When YSc2Al2N5 (R3m, #160) is calculated with PBE, the electron effective mass m* is 0.32 m_0.